Calculated properties

An O atom (bonded to 1 In and 2 Zn; 2.61 Å from the defect) at an O vacancy holding two H (charge 0; as two H on metals; the missing O was bonded to 2 In and 2 Zn; nearest metals Zn at 2.1 Å, Zn at 2.2 Å, In at 2.2 Å, In at 2.5 Å and Zn at 3.5 Å) in amorphous phase of In-Ga-Zn-O with 1:1:2 cation stoichiometry was studied in r²SCAN (remark: such values missed their lab check; a learned potential made the glass), where its ¹⁷O QCC (C_Q) equals 3.78 MHz and its EFG tensor asymmetry equals 0.20.
Within r²SCAN, an O atom (bonded to 1 In, 2 Ga and 1 Zn; 3.88 Å from the defect) at interstitial H (charge +1; as a hydroxyl; nearest metals Ga at 2.5 Å, In at 2.7 Å, In at 2.8 Å, Ga at 3.1 Å and In at 3.1 Å) in amorphous-phase InGaZnO₄ (remark: such values missed their lab check; a learned potential made the glass) is found to have a ¹⁷O QCC (C_Q) of 3.99 MHz and an EFG tensor asymmetry of 0.80.
Within HSE06 on r2SCAN geometries, an O atom (neighbours Ga at 1.98 Å (which has 4 O), In at 2.12 Å (5 O), Zn at 2.15 Å (5 O), In at 2.19 Å (6 O); 3.67 Å from the defect) at interstitial H (charge -1; as H on metal; nearest metals Ga at 1.8 Å, In at 2.0 Å, Zn at 2.5 Å, In at 3.1 Å and Ga at 3.2 Å) in amorphous phase of In-Ga-Zn-O with 2:1:1 cation stoichiometry (remark: such values missed their lab check; a learned potential made the glass; usually not the lowest form at this charge; the sign means little, as η is near 1) is found to have a ¹⁷O QCC (C_Q) of 2.00 MHz and an EFG tensor asymmetry of 0.79.
Within r²SCAN, an O atom (bonded to 2 In and 2 Zn; 2.70 Å from the defect) at interstitial H (charge +1; as a hydroxyl; nearest metals Zn at 2.5 Å, Zn at 2.6 Å, In at 2.6 Å, In at 2.6 Å and In at 2.8 Å) in amorphous phase of In-Ga-Zn-O with 5:1:6 cation stoichiometry (remark: such values missed their lab check; a learned potential made the glass) is found to have a ¹⁷O QCC (C_Q) of 2.28 MHz and an EFG tensor asymmetry of 0.74.
An O atom (bonded to 3 In and 1 Zn at 2.13 to 2.22 Å) in amorphous phase of In-Ga-Zn-O with 3:1:2 cation stoichiometry (defect-free, quenched sample 7) was studied in r²SCAN (remark: such values missed their lab check; a learned potential made the glass), where its ¹⁷O QCC (C_Q) equals 4.17 MHz and its EFG tensor asymmetry equals 0.28.
An O atom (bonded to 2 In and 1 Ga; 3.78 Å from the defect) at an O vacancy holding one H (charge +1; as H on metal; the missing O was bonded to 2 In and 1 Ga; nearest metals Ga at 1.9 Å, In at 2.2 Å, In at 2.4 Å, Ga at 3.0 Å and Ga at 3.4 Å) in a-In-Ga-O (cation ratio In:Ga = 1:2) was studied in LAK on r2SCAN geometries (remark: such values missed their lab check; a learned potential made the glass), where its ¹⁷O QCC (C_Q) equals 4.00 MHz.
An O atom (bonded to 2 In and 2 Zn; 3.10 Å from the defect) at interstitial H (charge -1; as H on metal; nearest metals Zn at 1.6 Å, Zn at 1.7 Å, In at 2.6 Å, In at 2.7 Å and In at 3.5 Å) in amorphous phase of In-Ga-Zn-O with 3:1:1 cation stoichiometry was studied in r²SCAN (remark: such values missed their lab check; a learned potential made the glass; usually not the lowest form at this charge; includes a lasting rearrangement of the glass), where its ¹⁷O QCC (C_Q) equals -1.81 MHz and its EFG tensor asymmetry equals 0.68.
An O atom (bonded to 3 Zn; to 1 In and 3 Zn without the defect; 1.92 Å from the defect) at interstitial H (charge -1; as a hydroxyl; nearest metals Zn at 2.2 Å, In at 2.6 Å, Zn at 2.9 Å, In at 3.1 Å and In at 3.1 Å) in a-In-Zn-O (cation ratio In:Zn = 2:1) was studied in LAK on r2SCAN geometries (remark: such values missed their lab check; a learned potential made the glass; the structure isn't a minimum in HSE06; it may ionize in a larger cell; metals trap two of the electrons, and in HSE06 such forms are almost never as stable as charge +1; includes a lasting rearrangement of the glass), where its ¹⁷O QCC (C_Q) equals 3.09 MHz.
An O atom (bonded to 2 In, 1 Ga and 1 Zn; 3.40 Å from the defect) at interstitial H (charge -1; as a hydroxyl; nearest metals Ga at 2.3 Å, In at 2.5 Å, Ga at 2.6 Å, In at 2.8 Å and Ga at 2.9 Å) in amorphous In-Ga-Zn oxide (In:Ga:Zn = 1:2:1) was studied in r²SCAN (remark: such values missed their lab check; a learned potential made the glass; it may ionize in a larger cell; metals trap two of the electrons, and in HSE06 such forms are almost never as stable as charge +1; includes a lasting rearrangement of the glass), where its ¹⁷O QCC (C_Q) equals 1.72 MHz and its EFG tensor asymmetry equals 0.39.
Within LAK on r2SCAN geometries, an O atom (bonded to 3 Ga; 3.54 Å from the defect) (the higher in coupling of 2 such) at interstitial H (charge +1; as a hydroxyl; nearest metals Ga at 2.4 Å, Ga at 2.5 Å, Ga at 2.8 Å, Ga at 3.3 Å and Ga at 3.3 Å) in amorphous Ga2O3 (remark: such values missed their lab check; a learned potential made the glass; includes a lasting rearrangement of the glass) is found to have a ¹⁷O QCC (C_Q) of 5.52 MHz.